First-principles data

Hg6(PF6)Te4F3 (R3)
functional: r2SCAN with independent particles and HSE06's gap, at long wavelengths
long-wavelength birefringence in the independent-particle approximation: 0.012
n(0) (IPA): 2.00

ZrOS (P213)
functional: r2SCAN with independent particles and HSE06's gap, at long wavelengths
long-wavelength birefringence in the independent-particle approximation: 0.000
n(0) (IPA): 2.56

CsAgO2 (Cmcm)
functional: r2SCAN+rVV10 with independent particles and HSE06's gap, at long wavelengths
long-wavelength birefringence in the independent-particle approximation: 0.573
n(0) (IPA): 1.98

CdSiSe2S (C2/m)
functional: r2SCAN with independent particles and HSE06's gap, at long wavelengths
long-wavelength birefringence in the independent-particle approximation: 0.087
n(0) (IPA): 2.33

ZnP2S3 (P-1)
functional: r2SCAN+rVV10 with independent particles and HSE06's gap, at long wavelengths
long-wavelength birefringence in the independent-particle approximation: 0.505
n(0) (IPA): 2.65

SrCaTi2O6 (Cmcm)
functional: r2SCAN with independent particles and HSE06's gap, at long wavelengths
long-wavelength birefringence in the independent-particle approximation: 0.026
n(0) (IPA): 2.23

double perovskite Ba2CaMoO6
functional: r2SCAN+rVV10 with independent particles and HSE06's gap, at long wavelengths
long-wavelength birefringence in the independent-particle approximation: 0.000
n(0) (IPA): 2.15

rock-salt BaO (Fm-3m)
functional: r2SCAN with independent particles and G0W0's gap, at long wavelengths
long-wavelength birefringence in the independent-particle approximation: 0.000
n(0) (IPA): 1.88
observed: refractive index = 1.98 (rock-salt, at 589 nm)